Calculated properties

Q: What does PBEsol ΔSCF on r2SCAN+rVV10 geometries give for a surface O atom (bonded to Si, and to Hf of the adsorbate; 0.5 Å below the adsorbate-free surface's top heavy atom; one of 2 alike) beside the adsorbed product of the step O-H* + O-HfBr3* → (O)2HfBr2* + HBr (earlier: HfBr4 binds at O-H and loses Br as HBr) on amorphous SiO2 with 4.1 OH per nm² (coverage 0.69 per nm²) (remark: its lab check passed, but had no case like this; one small patch, and a learned potential made the glass; the surface is metastable, as it has a lower form; the product may have lower forms)?
A: The core-level O 1s binding energy (from the vacuum level of the adsorbate-free surface, calibrated to one measured line) is 537.56 eV and the core-level O 1s binding-energy shift (relative to the substrate's own line) is -0.60 eV.

Task: estimate the HSE06 ΔSCF on r2SCAN+rVV10 geometries result for a surface O atom (bonded to 2 Hf, and to Mo of the adsorbate; 0.5 Å below the adsorbate-free surface's top heavy atom) beside intact adsorbed MoOCl4 on hydroxyl-covered monoclinic HfO2(-111) with OH densities of 2.3 nm⁻² (terminal) and 2.3 nm⁻² (bridging) (at a coverage of 0.76/nm²) (remark: its lab check passed, but had no case like this; partly dissociated, with a bond stretched by over 18%; a bond of the surface opens).
Answer: core-level O 1s binding energy (from the vacuum level of the adsorbate-free surface, calibrated to one measured line) 536.27 eV and core-level O 1s binding-energy shift (relative to the substrate's own line) 1.07 eV

Task: estimate the PBEsol ΔSCF on r2SCAN+rVV10 geometries result for a surface O atom (bonded to 3 Ru, and to Si of the adsorbate; 0.2 Å above the adsorbate-free surface's top heavy atom) beside intact adsorbed Si2Cl6 on Ru(0001)-(2×2) with 0.25 ML of O in hcp sites (at a coverage of 0.99/nm²) (remark: its lab check passed, but had no case like this; at best metastable, as a reacted form is lower).
Answer: core-level O 1s binding energy (from the Fermi level, calibrated to one measured line) 531.00 eV

Task: estimate the PBEsol ΔSCF on r2SCAN+rVV10 geometries result for a surface O atom (bonded to H, Ga and In; level with the adsorbate-free surface's top heavy atom) beside reacted acetic acid (split into C2H3O2 (on In and Zn) and H (on O)) on bare amorphous InGaZnO4 (coverage 0.86 per nm²) (remark: its lab check passed, but had no case like this; one small patch, and a learned potential made the glass; other products may be lower).
Answer: core-level O 1s binding energy (from the vacuum level of the adsorbate-free surface, calibrated to one measured line) 538.56 eV and core-level O 1s binding-energy shift (relative to the substrate's own line) 2.47 eV

Q: What does PBEsol ΔSCF on r2SCAN+rVV10 geometries give for an O atom (bonded to H and C, and to Si of the surface) of intact adsorbed EtOH on bare NiSi(010), in the setting Pnma, whose b is the shortest axis (coverage 0.89 per nm²) (remark: its lab check passed, but had no case like this; the thin slab distorts; the surface is metastable, as it has a lower form)?
A: The core-level O 1s binding energy (from the Fermi level, calibrated to one measured line) is 533.89 eV.

Q: What does HSE06 ΔSCF on r2SCAN+rVV10 geometries give for a surface O atom (bonded to H and 2 Al, and to Mo of the adsorbate; donating 2 H bonds to O; level with the adsorbate-free surface's top heavy atom; one of 2 alike) beside the adsorbed product of the step O-H* + MoOCl4 → O-MoOCl3* + HCl on (0001)-oriented α-Al2O3 with its surface hydroxylated to 15.3 bridging OH per nm² (at a coverage of 0.73/nm²) (remark: its lab check passed, but had no case like this; the product may have lower forms)?
A: The core-level O 1s binding energy (from the vacuum level of the adsorbate-free surface, calibrated to one measured line) is 535.93 eV and the core-level O 1s binding-energy shift (relative to the substrate's own line) is 1.77 eV.

Task: estimate the RPBE ΔSCF on r2SCAN+rVV10 geometries result for an O atom (in CH3O3S; bonded to S; accepting an H bond from O) of reacted MeSO3H (split into CH3O3S (on Mo) and H (on O)) on Mo(110)-(2×1) with 0.5 ML of O in threefold hollow sites (at a coverage of 0.89/nm²) (remark: its lab check passed, but had no case like this; other products may be lower).
Answer: core-level O 1s binding energy (from the Fermi level, calibrated to one measured line) 532.41 eV

Q: What does r2SCAN ΔSCF on r2SCAN+rVV10 geometries give for an O atom (bonded to H and C, and to Cu of the surface) of intact adsorbed iPrOH on adsorbate-free Cu(111) (at a coverage of 1.14/nm²)?
A: The core-level O 1s binding energy (from the Fermi level, calibrated to one measured line) is 532.70 eV.

Q: What does PBEsol ΔSCF on r2SCAN+rVV10 geometries give for a surface O atom (bonded to 3 Ti; accepting an H bond from N; 0.1 Å below the adsorbate-free surface's top heavy atom) beside reacted NEt3 (turned into C6H16N (with H from the slab, with no bond to the surface)) on TiN(111), with a full layer of O in the places of the next N, and H on one O in three (coverage 1.08 per nm²) (remark: its lab check passed, but had no case like this; an idealized termination; other products may be lower; the hole is probably overscreened in this small cell)?
A: The core-level O 1s binding energy (from the Fermi level, calibrated to one measured line) is 530.55 eV.

Task: estimate the HSE06 ΔSCF on r2SCAN+rVV10 geometries result for an O atom (in ClMoO2; bonded to Mo) of the adsorbed product of the step O-H* + MoO2Cl2 → O-MoO2Cl* + HCl on hydroxylated w-ZnO(0001) with a bridging OH coverage of 5.6 nm⁻² (at a coverage of 0.92/nm²) (remark: its lab check passed, but had no case like this; the slab has an unscreened polarization field; the slab's own field lowers the top's lines by roughly 0.2 eV against the substrate's; the product may have lower forms; less sure, as electrons probably drifted into a level that the hole pulls down).
Answer: core-level O 1s binding energy (from the vacuum level of the adsorbate-free surface, calibrated to one measured line) 534.15 eV and core-level O 1s binding-energy shift (relative to the substrate's own line) 1.04 eV

Q: What does r2SCAN ΔSCF give for an O atom (bonded to 4 Al at 1.78 to 1.95 Å; 3.3 Å into the amorphous Al2O3 from the electrode's outer plane) in a stack of a-Al2O3 between two W(110) contacts (6.2 extra O/nm²) (remark: atoms' shifts narrowly missed their lab check; one small model of the interface; the stack has a lower, rebuilt form; the oxide's binding energies are probably too high)?
A: The core-level O 1s binding energy (from the Fermi level, calibrated to one measured line) is 532.45 eV.

Task: estimate the PBEsol ΔSCF on r2SCAN+rVV10 geometries result for an O atom (bonded to 3 W of the surface) of reacted CO2 (split into CO (on W) and O (on W)) on adsorbate-free W(110) (at a coverage of 0.88/nm²) (remark: its lab check passed, but had no case like this; other products may be lower).
Answer: core-level O 1s binding energy (from the Fermi level, calibrated to one measured line) 530.84 eV